First-principles data

With DFT (LDA), we obtain for a neutral C-on-S antisite (next to 3 Sc and 3 Y) in YSc3C2S2 [P3m1] (32-atom cell, from the pure elements) (remark: doubtful: it includes the strain energy of another functional's geometry) a formation energy of 7.0 eV.